DFT results

At the rev-vdW-DF2 level, Ti2VC3 (titanium vanadium carbide) [Immm] (remark: doubtful: it includes the strain energy of another functional's geometry) shows a formation energy of -0.8 eV per atom.
At the r²SCAN level, Y2VPO8 [I-4m2] shows a formation energy of -3.3 eV per atom.